First-principles data

CaAg2SiS4 (I222) by PBEsol (remark: doubtful) → static dielectric constant ε0 16.7
SnC (tin monocarbide) (P3m1), biaxially strained by +2.4% in the (0001) plane, cell otherwise fixed by r2SCAN (remark: doubtful) → static dielectric constant ε0 14.2
Sc2PbTiO6 (scandium lead titanium oxide) (R3), +2.4% biaxial strain parallel to (0001) by PBEsol → static dielectric constant ε0 36.5
SiGe5P8 (Cc) by PBEsol (remark: doubtful) → static dielectric constant ε0 22.4